Calculated properties

crystal, symmetry, system, method, theoretical band gap [eV]
IrSbTe, "Pca2_1, orthorhombic", start: r²SCAN, GW (G0W0@r²SCAN), 0.91
K2TiIrO6, "Fm-3m, cubic", -, DFT (r2SCAN), 0.00
LiTaAs2, "I-42d, tetragonal", -, hybrid DFT (HSE06), 0.92
NaPbO(OH), "P4/nmm, tetragonal", -, r²SCAN+rVV10, 2.48